WGd₆O₁₂ [R-3] by r²SCAN => largest site-resolved magnetic moment 6.83 μ_B, magnetization 0.00 T, magnetic energy difference ΔE = E_other − E_FM (lowest-energy other order) -5 meV per magnetic atom